DFT results

HSE06 hybrid DFT run on Ta (tantalum) (Im-3m) finished: near-Fermi-level density of states (DOS, window half-width ≈ 0.2 eV) = 1.111 states/eV per atom, mean Fermi velocity ⟨vF⟩ = 6.792 10⁵ m/s